First-principles data

| Crystal | Case | Theory | Remark | Jump barrier into an adjacent ruthenium vacancy [eV] |
|---|---|---|---|---|
| Pd at an Ru site in a-Ru72B28 | mean over sites | DFT (r2SCAN) | not checked against measurements; a learned potential made the glass; sites were chosen for an easy hop of the host's atom | 0.56 |